{"compound": "Hf-Pd-Ag-Ga compound HfPdAgGa", "space_group": "F-43m", "method": "MACE-MPA-0 (machine-learned potential)", "formation energy from the elements [eV atom⁻¹]": -0.4}
{"compound": "SrCa3N2F2", "space_group": "R-3m", "method": "r2SCAN+D3(BJ)-ATM", "remark": "doubtful: it includes the strain energy of another functional's geometry", "formation energy from the elements [eV atom⁻¹]": -2.2}
{"compound": "Zr-Ni-Au-Al compound ZrNiAuAl", "space_group": "P-6m2", "method": "r2SCAN+rVV10", "formation energy from the elements [eV atom⁻¹]": -0.6}
{"compound": "Zr-Ti-Mo-Li compound ZrTiMoLi", "space_group": "F-43m", "method": "DFT-LDA", "formation energy from the elements [eV atom⁻¹]": 0.1}
{"compound": "barium strontium magnesium telluride (BaSrMgTe3)", "space_group": "Cmcm", "method": "PET-MAD-S 1.6 (machine-learned potential)", "formation energy from the elements [eV atom⁻¹]": -1.7}
{"compound": "Mo-Al-Rh compound Mo2AlRh", "space_group": "Pmm2", "method": "PET-OMat-S (machine-learned potential)", "formation energy from the elements [eV atom⁻¹]": -0.2}
{"compound": "Ga5AlPAs5", "space_group": "P3m1", "method": "DFT-LDA", "remark": "doubtful: it includes the strain energy of another functional's geometry", "formation energy from the elements [eV atom⁻¹]": -0.3}
{"compound": "ordered In0.2Ga0.6Al0.2P", "space_group": "Cm", "method": "PET-OMat-S (machine-learned potential)", "formation energy from the elements [eV atom⁻¹]": -0.4}
{"compound": "Zr-Ir-Pd-Al compound Zr3Ir2PdAl3", "space_group": "P-62m", "method": "OFR2", "formation energy from the elements [eV atom⁻¹]": -0.9}
{"compound": "ordered Cs0.5Li0.5AgBr2", "space_group": "I222", "method": "rSCAN", "remark": "doubtful: it includes the strain energy of another functional's geometry", "formation energy from the elements [eV atom⁻¹]": -1.2}
{"compound": "titanium vanadium molybdenum carbide (Ti6VMoC4)", "space_group": "R3m", "method": "SevenNet-l3i5 (machine-learned potential)", "formation energy from the elements [eV atom⁻¹]": -0.6}
{"compound": "HfTiNbIn", "space_group": "P4mm", "method": "r2SCAN+SOC", "formation energy from the elements [eV atom⁻¹]": -0.2}
{"compound": "Mg2HfRh4In", "space_group": "P4/mmm", "method": "r²SCAN", "formation energy from the elements [eV atom⁻¹]": -0.8}
{"compound": "Sr-Y-Al compound SrYAl4", "space_group": "I-4m2", "method": "r2SCAN+SOC", "formation energy from the elements [eV atom⁻¹]": -0.3}
{"compound": "ordered CuIn0.5Ga0.5", "space_group": "P4/mmm", "method": "optPBE-vdW", "formation energy from the elements [eV atom⁻¹]": 0.1}
{"compound": "Sc-Pt-Ga compound ScPtGa", "space_group": "P-62m", "method": "r²SCAN", "formation energy from the elements [eV atom⁻¹]": -1.2}
{"compound": "InGaTe2", "space_group": "Cm", "method": "r²SCAN", "formation energy from the elements [eV atom⁻¹]": -0.3}
{"compound": "sodium niobium sulfide (NaNbS2)", "space_group": "P-6m2", "method": "WC", "remark": "doubtful: it includes the strain energy of another functional's geometry", "formation energy from the elements [eV atom⁻¹]": -1.4}
{"compound": "ordered CsMgP0.5As0.5", "space_group": "P4mm", "method": "PET-OMAD-S (machine-learned potential)", "formation energy from the elements [eV atom⁻¹]": -0.7}
{"compound": "calcium molybdenum nitride (CaMoN2)", "space_group": "P63/mmc", "method": "PET-MAD-S 1.6+D3(BJ) (machine-learned potential)", "formation energy from the elements [eV atom⁻¹]": -1.2}
{"compound": "tantalum titanium molybdenum silicide (Ta2TiMoSi4)", "space_group": "Pmm2", "method": "HSE", "formation energy from the elements [eV atom⁻¹]": -0.3}
{"compound": "Sc-Au-Zn-Al compound ScAuZnAl", "space_group": "F-43m", "method": "HSE", "formation energy from the elements [eV atom⁻¹]": -0.6}
{"compound": "tantalum cobalt silicide (Ta8CoSi3)", "space_group": "P422", "method": "HSE", "formation energy from the elements [eV atom⁻¹]": -0.5}
{"compound": "MgHfAsP", "space_group": "P2/m", "method": "r²SCAN", "formation energy from the elements [eV atom⁻¹]": -1.0}